DFT results

We ran DFT (PBE) on InO3Sc (R3c) and found that its ρ is 5.508 g cm⁻³, its mean distance to the closest neighbouring atom is 2.091 Å, its a-axis length is 5.452 Å, its c is 14.60 Å and its average distance from the In site to its 6 nearest neighbors is 2.221 Å.
We ran DFT (PBEsol) on GePt4Si (P-6) and found that its ρ is 16.48 g cm⁻³, its mean distance to the closest neighbouring atom is 2.464 Å, its a-axis length is 6.586 Å, its c is 7.090 Å and its mean radius of the first coordination shell around the platinum site is 2.699 Å.
When Zr3Nb3C4 (P3m1) is calculated with DFT-LDA, the ρ is 7.186 g cm⁻³, the mean distance to the closest neighbouring atom is 2.192 Å, the a-axis length is 3.187 Å, the c is 15.78 Å and the mean radius of the first coordination shell around the zirconium site is 2.267 Å.
We ran DFT (PBE) on zinc telluride (ZnTe) (P6_3mc) and found that its ρ is 5.431 g cm⁻³, its mean distance to the closest neighbouring atom is 2.674 Å, its a-axis length is 4.365 Å, its c is 14.31 Å and its average distance from the Te site to its 4 nearest neighbors is 2.676 Å. As measured, ZnTe (F-43m) has a density of 5.7 g/cm³ (300 K).
We ran DFT (PBEsol) on pyrophanite (manganese metatitanate) (R-3) and found that its ρ is 4.775 g cm⁻³, its mean distance to the closest neighbouring atom is 1.921 Å, its a-axis length is 5.077 Å, its c is 14.09 Å and its average distance from the Ti site to its 6 nearest neighbors is 1.985 Å. Experimentally, MnTiO3 (R-3) has a density of 4.55 g/cm³ and a = 5.126 Å (ilmenite).
We ran DFT-LDA on rhombohedral potassium metaniobate (R3m) and found that its ρ is 4.808 g cm⁻³, its mean distance to the closest neighbouring atom is 2.071 Å, its a-axis length is 5.600 Å, its c is 6.868 Å and its average distance from the K site to its 6 nearest neighbors is 2.766 Å. In the lab, KNbO3 (Amm2) shows a density of 4.59 g/cm³ (298 K).
We ran r2SCAN meta-GGA on indium monophosphide (InP) (I4/mcm) and found that its ρ is 5.769 g cm⁻³, its mean distance to the closest neighbouring atom is 2.722 Å, its a-axis length is 7.012 Å, its c is 6.829 Å and its average distance from the P site to its 2 nearest neighbors is 2.613 Å. As measured, InP (F-43m) has a density of 4.79 g/cm³ (theoretical density).
When K3NaLi4S4 (P-43m) is calculated with DFT (PBE), the ρ is 1.655 g cm⁻³, the mean distance to the closest neighbouring atom is 2.843 Å, the a-axis length is 6.675 Å and the average distance from the K site to its 4 nearest neighbors is 2.943 Å.